orthorhombic CsMgCuSe₂ [Cmme, No. 67] / r2SCAN (remark: doubtful: two programs disagree under PBEsol) / lowest optical phonon at the zone centre (negative if imaginary) -40.31 cm⁻¹
cubic WRh₇ [Fm-3m, No. 225] / GFN1-xTB (tight binding) / lowest optical phonon at the zone centre (negative if imaginary) 93.62 cm⁻¹
trigonal Sr₂MgS₃ [P-3m1, No. 164] / mBEEF / volume 24.2 Å³ per atom
monoclinic PbCd₃TeSSe₂ [Cm, No. 8], on the lattice of PbZn3TeSSe2 / PBEsol (remark: doubtful: a control may not isolate what it is meant to, or may not be quite as described) / mean electronic relative permittivity 10.61
tetragonal AgCuIn₂Te₄ [I-42m, No. 121] / r2SCAN (remark: doubtful: the gap is so narrow that the bands may be inverted) / mean electron effective mass 0.03 electron masses
tetragonal Ta₄Nb₃W [P4/mmm, No. 123] / r²SCAN+rVV10 / density of states within about 0.2 eV of the Fermi level 1.222 states/eV per atom
tetragonal AlYPd₂ [P4/mmm, No. 123], on the lattice of MgYPd2 / LDA / density of states within about 0.2 eV of the Fermi level 0.490 states/eV per atom / mean Fermi velocity 6.244 10⁵ m/s
tetragonal Sr₂CaAl [P4mm, No. 99] / vdW-DF-C09 / volume 36.7 Å³ per atom
tetragonal AlLaCu [P4/nmm, No. 129] / PBEsol / elastic constant C33 79.05 GPa / elastic constant C44 7.43 GPa / Drude plasma energy (mean over directions) 4.219 eV / Drude plasma energy (in the basal plane) 4.666 eV / Drude plasma energy (along c) 3.142 eV / resistivity times mean free path, ρλ (mean over directions) 13.25 10⁻¹⁶ Ω m²
monoclinic K₄H₂ClBr [P2/m, No. 10] / HSE06 / shortest distance from K to its first shell of neighbours 2.935 Å / longest distance from K to its first shell of neighbours 3.218 Å
Zr4TeSe7 [P3m1] / r²SCAN+rVV10 (remark: doubtful: it includes the strain energy of another functional's geometry) / energy of mixing from ZrTe2 and ZrSe2 in the P-3m1 structure 5.409 meV/atom
BaPdLi2 [R-3m], on the lattice of BaPdAg2 / PBEsol (remark: without LO-TO splitting) / highest zone-center phonon frequency 349 cm⁻¹
RbKCa2P2 [P4mm] / PBEsol (remark: without LO-TO splitting) / highest zone-center phonon frequency 252 cm⁻¹
hexagonal CsPbCO₃F [P-6m2, No. 187] / HSE06+BSE / binding energy of the lowest direct exciton 0.723 eV / refractive index at 589 nm with excitons 2.031
Ca4Pd [Pm-3m] / PBEsol / lowest optical phonon at the zone centre (negative if imaginary) 57.25 cm⁻¹
monoclinic Sc₂InTe₂S₂ [C2/m, No. 12] / PBEsol / density 4.799 g/cm³ / mean distance to the nearest neighbour 2.696 Å / lattice constant a 14.72 Å / lattice constant b 3.621 Å / lattice constant c 6.830 Å / β of the conventional cell 95.24 °